clean (110)-oriented NiAl surface, reaction Ru(tmm)(CO)3 → Ru(tmm)(CO)2* + CO* (Ru(tmm)(CO)3 = tricarbonyl(trimethylenemethane)ruthenium), 0.92 nm² cell
functional: r2SCAN+rVV10
Ru-C distance at the transition state (a bond that the reaction breaks): 2.51 Å
lower bound on the transition state's imaginary frequency: 105 cm-1